First-principles data

baddeleyite-type hafnium oxide, point defect N_{O}, at the O site with 3 Hf neighbors (average distance 2.08 Å), spin moment 0 μB in the +1 charge state and 1 μB in the 0 charge state by DD-r2SCAN (remark: one charge is never the lowest (negative U); a lower electronic state was found; one vibration describes it poorly; the carrier changes its orbital on the way; the host also self-traps holes; such barriers missed their lab check, and real ones can be far lower) -> classical barrier for hole capture at charge state 0 (configuration-coordinate diagram) 0.06 eV, Marcus barrier height for hole trapping at the defect with charge 0 0.14 eV
beta-silicon nitride, point defect H_{i}, total magnetic moment 1 μB for q = 0 and 0 μB for q = -1, metastable configuration at q = 0 by DD-r2SCAN (remark: one charge is never the lowest (negative U); from an extrapolated curve; such barriers missed their lab check, and real ones can be far lower) -> classical barrier for hole capture at charge state -1 (configuration-coordinate diagram) 0.23 eV
α-quartz SiO2 (P3221), Pt on Si's site, net spin 1 μB at charge -3 and 0 μB at charge -4 by HISS (remark: one charge is never the lowest (negative U); an unsure charge correction; one vibration describes it poorly; such barriers missed their lab check, and real ones can be far lower) -> classical electron trapping barrier from configuration-coordinate potential energy curves, defect charge -3 before capture 0.04 eV, Marcus electron-capture barrier, q = -3 0.04 eV
silicon-I, vanadium on a lattice site, spin magnetic moments of 1 and 2 μB in charge states 0 and -1, respectively by HSE06 (remark: the spin is unsure; such barriers missed their lab check, and real ones can be far lower) -> classical barrier for hole capture at charge state -1 (configuration-coordinate diagram) 0.24 eV, Marcus barrier height for hole trapping at the defect with charge -1 0.23 eV
diamond-cubic Ge (Fd-3m), C on Ge's site next to a vacancy of Ge, net spin 1 μB at charge -1 and 2 μB at charge -2 by HISS (remark: the spin is unsure; from an extrapolated curve; such barriers missed their lab check, and real ones can be far lower) -> classical electron trapping barrier from configuration-coordinate potential energy curves, defect charge -1 before capture 0.25 eV
monoclinic zirconia, point defect Ru_{Zr}, spin magnetic moments of 0 and 1 μB in charge states -2 and -3, respectively by HISS (remark: a lower electronic state was found; one charge is never the lowest (negative U); one vibration describes it poorly; such barriers missed their lab check, and real ones can be far lower) -> classical electron trapping barrier from configuration-coordinate potential energy curves, defect charge -2 before capture 1.05 eV
hexagonal gallium nitride, point defect Cu_{Ga}, spin magnetic moments of 2 and 1 μB in charge states 0 and -1, respectively by r²SCAN (remark: the carrier changes its orbital on the way; from an extrapolated curve; such barriers missed their lab check, and real ones can be far lower) -> classical electron trapping barrier from configuration-coordinate potential energy curves, defect charge 0 before capture 0.74 eV, classical barrier for hole capture at charge state -1 (configuration-coordinate diagram) 0.28 eV
monoclinic IGZO (P2/m, No. 10), v_{Ga}–v_{O}, cation-ordered structure, O site coordinated by 2 Ga + 2 Zn, average distance 1.99 Å, total magnetic moment 1 μB for q = +2 and 2 μB for q = +1, metastable configuration for q = +2 by HISS (remark: may be a broken-symmetry spin state; one charge is never the lowest (negative U); such barriers missed their lab check, and real ones can be far lower) -> classical barrier for hole capture at charge state +1 (configuration-coordinate diagram) 0.02 eV, Marcus barrier height for hole trapping at the defect with charge +1 0.02 eV
bixbyite In2O3 (Ia-3), Sc on In's site, on the In site with 6 O neighbours at a mean 2.19 Å, net spin 1 μB at charge +1 and 0 μB at charge 0 by DD-r2SCAN (remark: such barriers missed their lab check, and real ones can be far lower) -> classical electron trapping barrier from configuration-coordinate potential energy curves, defect charge +1 before capture 0.41 eV
beta-gallium oxide, point defect As_{O}, at the O site with 3 Ga neighbors (average distance 1.91 Å), spin moment 1 μB in the 0 charge state and 0 μB in the -1 charge state by r²SCAN (remark: one charge is never the lowest (negative U); the host also self-traps holes; from an extrapolated curve; such barriers missed their lab check, and real ones can be far lower) -> classical barrier for hole capture at charge state -1 (configuration-coordinate diagram) 0.44 eV
alpha-alumina (R-3c, No. 167), point defect Rh_{Al}, spin magnetic moments of 2 and 1 μB in charge states -2 and -3, respectively by r²SCAN (remark: one charge is never the lowest (negative U); one vibration describes it poorly; such barriers missed their lab check, and real ones can be far lower) -> classical electron trapping barrier from configuration-coordinate potential energy curves, defect charge -2 before capture 1.10 eV
wurtzite aluminum nitride, point defect v_{N}, spin magnetic moments of 1 and 0 μB in charge states +2 and +1, respectively by r²SCAN (remark: such barriers missed their lab check, and real ones can be far lower) -> classical barrier for hole capture at charge state +1 (configuration-coordinate diagram) 0.09 eV, Marcus barrier height for hole trapping at the defect with charge +1 0.10 eV
4H-silicon carbide (P6_3mc, No. 186), point defect Co_{Si}, hexagonal Si site, spin moment 1 μB in charge state 0 and 2 μB in charge state -1, metastable in charge state -1 by DD-r2SCAN (remark: from an extrapolated curve; such barriers missed their lab check, and real ones can be far lower) -> classical electron trapping barrier from configuration-coordinate potential energy curves, defect charge 0 before capture 1.96 eV, classical barrier for hole capture at charge state -1 (configuration-coordinate diagram) 1.06 eV